First-principles data

Formula & Space group & System & Method & Remark & Result \\
\hline
Ga5Al3N6As2 & P3m1 & neutral N vacancy (site 3 of 6), 48-atom cell, from the pure elements & GGA-PBEsol & - & E$_{f}$ 1.0 eV \\
Mg4P6N12S & I-43m & - & HSE & - & computed maximum gap around the Fermi energy 6.366 eV; computed energy gap between occupied and unoccupied states 6.366 eV \\
Ca$_{3}$Ni$_{2}$Ga$_{3}$ & #12 & - & DFT-LDA & - & average DOS within approximately ±0.2 eV of the Fermi level 0.507 states/eV per atom \\
NbVNi & #38 & - & r2SCAN+SOC & - & average DOS within approximately ±0.4 eV of the Fermi level 1.074 states/eV per atom \\
Pt$_{5}$S$_{5}$Se$_{3}$Te$_{2}$ & #156 & substitutional I on the Se site (site 1 of 3), substituted fraction x = 1/9 & HSE06+D3(BJ) & doubtful: it relaxed to a cell whose proportions differ from the given one's by over 8% & average DOS within approximately ±0.4 eV of the Fermi level 0.230 states/eV per atom \\
NaAgCdSe$_{2}$(11$\bar{2}$0) surface & #156 & film thickness 4.3 Å & r²SCAN & - & conduction band minimum below the vacuum level 2.5 eV \\
TaMoWAl & I4/mmm & - & HSEsol & - & cell volume per atom 16 Å³ per atom \\
TaNb$_{2}$Ge$_{6}$ & #21 & - & DFT-LDA & - & average DOS within approximately ±0.2 eV of the Fermi level 0.419 states/eV per atom \\
HfPt$_{2}$NiSi$_{4}$ & #6 & substitutional Ge on the Si site (next to 2 Ni), substituted fraction x = 1/16 & r²SCAN & - & lattice constant a 5.434 Å; cell length b 3.717 Å; c lattice constant 5.945 Å; ⟨d$_{NN}$⟩ (dopant site, 2-fold coordination) 2.285 Å; relative change in mean atomic volume 0.455 % \\
Sr$_{3}$IrO$_{6}$ & #148 & substitutional N on the O site (site 1 of 2), substituted fraction x = 1/24 & GGA-PBEsol & not the ground state & total spin moment m$_{s}$ of the cell 9 μ_B; largest single-site spin moment (m$_{max}$) 1.275 μ_B \\
CrMn$_{5}$Fe$_{2}$ & #139 & neutral antisite Fe on the Mn sublattice (next to 2 Cr, 4 Fe and 6 Mn), 32-atom supercell, referenced to the pure elements & GGA-PBEsol & doubtful & E$_{f}$ 0.1 eV \\
YbH$_{2}$O$_{2}$Cl(010) surface & #11 & film thickness 7.0 Å & r²SCAN & 4f levels left out & ionization energy 7.5 eV \\
Sr2RuNiSi2 & P-4m2 & - & GGA-PBEsol & - & cell volume per atom 23 Å³ per atom \\
Mg2ZnO3 & Cmc21 & (110) surface, 9.8 Å film & HSE & - & ionization energy 6.9 eV \\
Pt5Zn3 & Cmmm & - & BEEF-vdW & - & average DOS within approximately ±0.4 eV of the Fermi level 0.507 states/eV per atom \\
BaCoF$_{6}$ & #166 & neutral missing F atom, 32-atom supercell, referenced to the pure elements & HSE & doubtful: it includes the strain energy of another functional's geometry & E$_{f}$ 0.7 eV \\